orthorhombic Zr-Co-Zn compound ZrCoZn (Imma) / r²SCAN / ΔEf -0.24 eV atom⁻¹
hexagonal Ca₃Bi₂Sb (calcium bismuth antimonide) (P6₃/mcm) / r2SCAN+rVV10 / ΔEf -0.98 eV atom⁻¹
cubic Co-Pt compound Co₂₄Pt₅ (I4̄3m) / r²SCAN / ΔEf -0.04 eV atom⁻¹
monoclinic BiSe₂ (bismuth selenide) (C2/m) / rev-vdW-DF2 / ΔEf -0.29 eV atom⁻¹
tetragonal CaPt₃Ge (calcium platinum germanide) (P4/nmm) / r²SCAN / ΔEf -0.80 eV atom⁻¹
monoclinic Li₃CoMn₂O₆ (lithium cobalt manganese oxide) (C2) / r²SCAN / ΔEf -2.02 eV atom⁻¹
monoclinic Ag-Au-Zn compound Ag₂Au₂Zn (C2/m) / r²SCAN / ΔEf -0.10 eV atom⁻¹
tetragonal Ag₃SiTe₄ (I4̄2m) / r²SCAN / ΔEf -0.09 eV atom⁻¹
orthorhombic TiMn₂B₄ (titanium manganese boride) (Immm) / r²SCAN / ΔEf -0.71 eV atom⁻¹
cubic YZr₃N₄ (yttrium zirconium nitride) (Pm3̄m) / r²SCAN / ΔEf -1.92 eV atom⁻¹
Zn15Be16GeSe32 (I-4), no spin / B3LYP / ΔEf -0.91 eV atom⁻¹
cubic Ti₇Te (titanium telluride) (Fm3̄m) / PBEsol / ΔEf -0.15 eV atom⁻¹
tetragonal Co-Cu-Al compound CoCu₃Al₄ (P4/mmm) / r²SCAN / ΔEf -0.30 eV atom⁻¹
SrSn3Se4 (R-3m) / r²SCAN / ΔEf -0.87 eV atom⁻¹
ZnNiGeO4 (Pnma) / HSE06 / ΔEf -1.59 eV atom⁻¹
orthorhombic Mn-Co compound Mn₅Co (Cmmm) / r²SCAN / ΔEf -0.06 eV atom⁻¹
Ni2O(PO4) (I41/amd) / r²SCAN / ΔEf -1.71 eV atom⁻¹
orthorhombic YGe₃ (yttrium germanide) (Cmcm) / r²SCAN / ΔEf -0.47 eV atom⁻¹
monoclinic HfZr₅N₅ (hafnium zirconium nitride) (C2/m) / r2SCANh / ΔEf -1.80 eV atom⁻¹
alpha-PbO2-type MgH₂ / r2SCAN+rVV10 / ΔEf -0.28 eV atom⁻¹; vs lab value: MgH2 (phase not stated): formation enthalpy -76.1 kJ/mol (mean of calorimetric and van't Hoff values, calorimetry and van't Hoff)
A15 Cr₃Ir, non-spin-polarized / r²SCAN / ΔEf 0.14 eV atom⁻¹
triclinic Sr₄Zr₃TiO₁₂ (strontium zirconium titanium oxide) (P1̄) / r2SCAN+rVV10 / ΔEf -3.62 eV atom⁻¹
orthorhombic Ca₂AsO₃N (Pnma) / r²SCAN / ΔEf -2.09 eV atom⁻¹
tetragonal ZrBe₁₆Ge₁₅As₃₂ (P4̄) / r2SCANh / ΔEf -0.26 eV atom⁻¹
tetragonal Ba₇Pb(O₂)₈ (I4mm) / PBE0 / ΔEf -1.74 eV atom⁻¹
HfNiBi (F-43m) / r²SCAN / ΔEf -0.24 eV atom⁻¹
orthorhombic ScGaO₃ (scandium gallium oxide) (Pnma) / r²SCAN / ΔEf -2.92 eV atom⁻¹
cubic TiGe (titanium germanide) (Fm3̄m), non-spin-polarized / r²SCAN / ΔEf -0.54 eV atom⁻¹
orthorhombic Ba₄Cu₂Sc₂O₉ (barium copper scandium oxide) (Pmmm) / r²SCAN / ΔEf -2.69 eV atom⁻¹
tetragonal Cu₂BeSiTe₄ (I4̄) / r2SCAN+rVV10 / ΔEf -0.19 eV atom⁻¹
triclinic Ag₁₆BiGa₇B₈S₃₂ (P1), non-spin-polarized / r2SCANh / ΔEf -0.47 eV atom⁻¹
orthorhombic ScTi₂PN (Cmcm) / r²SCAN / ΔEf -1.47 eV atom⁻¹